Simulation summary

With HSE06, we obtain for the (010) surface of Mg$_3$HfTi$_2$N$_6$ (magnesium hafnium titanium nitride) (C2/m, monoclinic) (13.8 Å thick film) a calculated E$_g$ of 1.7 eV.